Ru4Pt2CoNiAl8 (I4/mmm) by OFR2 (remark: doubtful: it includes the strain energy of another functional's geometry) -> mixing enthalpy with respect to P4/mmm Ru2PtCoAl4 and P4/mmm Ru2PtNiAl4 -5.187 meV per atom